{"compound": "Ta8MoGa2Sn", "space_group": "P-3m1", "system": "(01-14) surface", "method": "DFT (r2SCAN)", "surface energy [J/m2]": 1.94}
{"compound": "K₂SnSi₃O₉·H₂O", "space_group": "P2₁2₁2₁", "method": "DFT (r2SCAN)", "incompressibility [GPa]": 54}
{"compound": "NaCd₁₂In", "space_group": "Fm3̄c", "method": "DFT (r2SCAN)", "crystal density [g/cc]": 7.38, "ΔE vs. competing phases [meV atom⁻¹]": 32, "E_coh [eV/atom]": 1.18, "DOS at the Fermi level [per eV per atom]": 0.30}
{"compound": "RbLi₂I₂Br", "space_group": "Pnma", "method": "r2SCAN+rVV10", "shear modulus of elasticity [GPa]": 5, "Young's modulus of elasticity [GPa]": 14}
{"compound": "InNbCl3", "space_group": "R-3", "method": "r2SCAN+rVV10", "crystal density [g/cc]": 4.12, "ΔE vs. competing phases [meV atom⁻¹]": 51, "E_coh [eV/atom]": 3.97}
{"compound": "Co₅Te₈", "space_group": "P3̄m1", "method": "DFT (r2SCAN)", "crystal density [g/cc]": 7.77, "ΔE vs. competing phases [meV atom⁻¹]": 19, "E_coh [eV/atom]": 3.35, "DOS at the Fermi level [per eV per atom]": 0.27}
{"compound": "(101̄0) WRe₂C₂ surface", "space_group": "P6₃/mmc", "method": "DFT (r2SCAN)", "surface energy [J/m2]": 3.75}
{"compound": "MgBe₂O₃", "space_group": "Cmc2₁", "method": "hybrid DFT (HSE06)", "net magnetization [μ_B/atom]": 0.00}
{"compound": "ZrNb₃O₆", "space_group": "R3̄", "method": "Meep, on r2SCAN with the gap of HSE06", "wire-grid PER at 365 nm [dB]": 20.1, "wire grid polarizer transmission (365 nm) [%]": 70}
{"compound": "AgZn3AuO5", "space_group": "Cm", "system": "(100) surface", "method": "DFT (r2SCAN)", "remark": "may be polar", "surface energy [J/m2]": 0.90}
{"compound": "KLiSn₂Te₃", "space_group": "P6₃mc", "method": "G0W0@r2SCAN, before the exciton", "one-shot GW bandgap before subtracting the exciton binding energy [eV]": 1.66}
{"compound": "Rb2KAg3P2", "space_group": "R-3m", "method": "hybrid DFT (HSE06)", "calculated band gap [eV]": 2.02}